First-principles data

## NbRh2 (#65)
optB88-vdW results
mean atomic volume: 15.2 Å3/atom

## MgZnAl (F-43m)
DFT-PBEsol results
elastic tensor component C44: 36.47 GPa
unscreened plasma energy averaged over polarisation directions: 7.242 eV
directionally averaged resistivity–mean free path product: 10.27 10⁻¹⁶ Ω m²
Poisson's ratio (Hill): 0.260
polycrystalline P-wave velocity: 5.560 km s⁻¹
S-wave velocity of the polycrystalline material: 3.165 km s⁻¹

## Sc6Sn2C (#225), with the lattice vectors of Sc6Sn2O
DFT (LDA) results
calculated bandgap: 0.00 eV

## Lu3Ru2In (#123)
PET-MAD-S 1.6 (machine-learned potential) results
mean atomic volume: 20.1 Å3/atom

## Mg2Hg5S7 (#160), [0001], [1-100] shear strain component = +3%
DFT-HSE06 results
calculated lowest direct band-gap energy E_dir: 0.990 eV
energy difference ΔE with respect to the unstrained lattice: 1.155 meV/atom
tangential stress: 0.495 GPa

## SnNi3Ge2 (#191)
DFT-r2SCAN results
formation energy from the elements: -0.19 eV atom⁻¹

## MgCd5Pt4Au2 (I4/mmm)
PET-OMat-S (machine-learned potential) results
incompressibility: 118 GPa

## Sc3RuLiAg (I4/mmm)
PET-OMat-S (machine-learned potential) results
S-wave velocity of the polycrystalline material: 2.446 km s⁻¹
Debye characteristic temperature from elastic data: 304.6 K